Calculated properties

Crystal  System  Theory  Remark  ΔE_ads before reaction (negative if bound) [eV]  Reaction energy after desorption of the gaseous product, relative to the separated reactants [eV]  Reaction energy ΔE, separated reactants → adsorbed products (before desorption) [eV]  Energy required to desorb the gaseous product [eV]
α-cristobalite SiO2(101) surface with a single-silanol density of 4.9 nm⁻²  reaction O-Ga(NMe2)2* + H → O-Ga(NMe2)* + HNMe2 (ligand's removal by a hydrogen atom; following O-H* + Ga(NMe2)3 → O-Ga(NMe2)2* + HNMe2; the grafted Ga is bonded to one O and one OH of the surface), 1.63 nm² slab cell  ωB97M-V//r2SCAN+rVV10 with a CCSD(T) cluster correction  not checked against measurements  0.00  -0.61  -1.61  0.99